First-principles data

Calculations on the Ta-Mg pair (Ta_Zr–Mg_Zr) in monoclinic zirconia in P2_1/c, #14 (charge -2, spin 1/2, about C1 symmetry, nucleus: Ta with 7 O at 2.00 to 2.25 Å, part of the defect and with the most spin) with hybrid DFT (HSE06) (remark: transition-metal guests' couplings missed their lab check; the orbital term is left out, and may be large; the isotropic part lacks core polarization; in a test radical the isotropic part was over 25% off the all-electron value) yield a ¹⁸¹Ta anisotropic hyperfine parameter b (A∥ = a + 2b) of -63.6 MHz.
Calculations on the Ta-Al pair (Ta_Hf–Al_Hf) in ferroelectric orthorhombic hafnium oxide (charge -1, spin 1/2, about C1 symmetry, nucleus: Ta with 7 O at 1.97 to 2.33 Å, part of the defect and with the most spin) with r²SCAN on HSE06 geometries (remark: transition-metal guests' couplings missed their lab check; the electron may be partly the host's own; the orbital term is left out, and may be large; the isotropic part lacks core polarization; in a test radical the isotropic part was over 25% off the all-electron value) yield a ¹⁸¹Ta anisotropic hyperfine parameter b (A∥ = a + 2b) of -65.2 MHz.